Computed values

HfMnSb₂ (space group P3̄m1, No. 164) by r²SCAN → minimum Mn–Sb interatomic distance 2.81 Å, minimum Hf–Sb interatomic distance 2.91 Å
Zr₄BiAs₂P (space group P6̄m2, No. 187) by r²SCAN → minimum Zr–As interatomic distance 2.66 Å, minimum Zr–P interatomic distance 2.76 Å, minimum Zr–Bi interatomic distance 3.02 Å
CoRuTe4 (space group P21/c) by r²SCAN → minimum Co–Te interatomic distance 2.64 Å, minimum Ru–Te interatomic distance 2.66 Å
C₁₆H₁₂CoN₆S₂ (space group C2/c, No. 15) by r2SCAN+rVV10 → minimum N–H interatomic distance 1.02 Å, minimum C–H interatomic distance 1.08 Å, minimum C–N interatomic distance 1.16 Å, nearest-neighbour spacing d(C–C) 1.38 Å, minimum C–S interatomic distance 1.62 Å, minimum Co–N interatomic distance 2.02 Å
Pb4MgTi2WO12 (space group I4/mmm) by r²SCAN → minimum Ti–O interatomic distance 1.81 Å, minimum W–O interatomic distance 1.90 Å, minimum Mg–O interatomic distance 2.05 Å, minimum Pb–O interatomic distance 2.78 Å
Ag2V2O7 (space group C2/m) by r²SCAN → minimum V–O interatomic distance 1.68 Å, minimum Ag–O interatomic distance 2.11 Å
Tl₂VI₄Br₂ (space group C2/m, No. 12) by r2SCAN+U+rVV10 → minimum V–Br interatomic distance 2.38 Å, minimum V–I interatomic distance 2.77 Å, minimum Tl–I interatomic distance 3.47 Å
Sc3Rh2Al9 (space group Immm) by r²SCAN → minimum Rh–Al interatomic distance 2.53 Å, nearest-neighbour spacing d(Al–Al) 2.55 Å, minimum Sc–Rh interatomic distance 2.94 Å, minimum Sc–Al interatomic distance 2.98 Å
Ba₃AuIn (space group Fmmm, No. 69) by r²SCAN → nearest-neighbour spacing d(In–In) 2.90 Å, minimum Ba–Au interatomic distance 3.39 Å
Na₂TlTiCl₆ (space group P1, No. 1) by r2SCAN+U+rVV10 → minimum Ti–Cl interatomic distance 2.42 Å, minimum Na–Cl interatomic distance 2.71 Å, minimum Tl–Cl interatomic distance 3.00 Å
KCoInCl6 (space group C2) by r2SCAN+U+rVV10 → minimum Co–Cl interatomic distance 2.45 Å, minimum In–Cl interatomic distance 2.52 Å, minimum K–Cl interatomic distance 3.08 Å
AgHP₂O₆ (space group C2/c, No. 15) by r2SCAN+rVV10 → minimum H–O interatomic distance 1.19 Å, minimum P–O interatomic distance 1.47 Å, minimum Ag–O interatomic distance 2.18 Å
MoCrRuPt (space group Pmmm, No. 47) by r²SCAN → minimum Cr–Pt interatomic distance 2.68 Å, minimum Mo–Ru interatomic distance 2.68 Å
Ca₃Ni₂PdPt₆ (space group R3̄m, No. 166) by r²SCAN → minimum Ni–Pt interatomic distance 2.52 Å, minimum Pd–Pt interatomic distance 2.72 Å, minimum Ca–Ni interatomic distance 3.09 Å, minimum Ca–Pt interatomic distance 3.09 Å
Ca3S2Cl2 (space group C2/m) by r2SCAN+rVV10 → minimum Ca–S interatomic distance 2.75 Å, minimum Ca–Cl interatomic distance 2.80 Å
Cu₂ZrTeSeS (space group C2/m, No. 12) by r²SCAN → minimum Cu–S interatomic distance 2.31 Å, minimum Zr–S interatomic distance 2.41 Å, minimum Cu–Se interatomic distance 2.48 Å, minimum Cu–Te interatomic distance 2.56 Å